Simulation summary

When a Si dangling bond (backed by three O) near the interface of SiO2 on Si(001) (model 2) (2.6 Å into the amorphous SiO2 from interface 1, total charge +1, reaction: Si-H + H on an anion → bare Si + H2) is calculated with HISS (remark: one path at one site in one model; the reactants have a lower arrangement; the same calculation in HSE06 missed its lab check), the E(initial) w.r.t. isolated neutral DB + gas-phase H2 + hole at E_VBM(Si) is -1.15 eV.